formula, space group, system, functional, ionization potential (IP) [eV]
HfNF (100) surface, "Pmn21, #31", 6.6 Å film, HSEsol, 5.64
BiSbSeTe2, "C2/m, #12", "isolated sheet, 3 layers", PBE+D3, 4.84